First-principles data

vdW-DF2 run on SnNI in #129 finished: volume = 26.7 Å³ per atom
r²SCAN run on Ga4AsSb3 in R3m finished: volume = 27.3 Å³ per atom
LDA run on VHfSe2Te2 in #10 (remark: doubtful) finished: volume = 23.0 Å³ per atom
SevenNet-0+D3(BJ) (machine-learned potential) run on Y2AsPSe8 in C2 (remark: doubtful: it relaxed to a cell whose proportions differ from the given one's by over 8%) finished: volume = 25.8 Å³ per atom
r²SCAN run on ordered Hg0.75Cd0.25S in #215 finished: volume = 25.9 Å³ per atom
r²SCAN run on YRa2AsO6 in #225 finished: volume = 14.3 Å³ per atom
PET-OMAD-S (machine-learned potential) run on Be2PN3 in #36 finished: volume = 7.8 Å³ per atom
r²SCAN run on Al3AgNiPt in #99 finished: volume = 14.1 Å³ per atom
vdW-DF-C09 run on InCu4Ca in #216 finished: volume = 15.2 Å³ per atom
MACE-MPA-0 (machine-learned potential) run on Pb4HgS5 in #166 finished: volume = 25.9 Å³ per atom
r2SCAN+D3(BJ)-ATM run on La2C in #164 finished: volume = 27.3 Å³ per atom
PBEsol run on FrBrCl in C2/m, at 2 GPa finished: volume = 36.3 Å³ per atom
SCAN+rVV10 run on Cs2Na2Mg4As3P in I4mm finished: volume = 28.1 Å³ per atom
BLYP run on AuRbH3 in #139 finished: volume = 19.0 Å³ per atom
PBEsol run on Cd3Hg4Se2Te5 in #160 finished: volume = 32.7 Å³ per atom
LC-ωPBE run on Al4Ga3Sb7 in #119 finished: volume = 27.7 Å³ per atom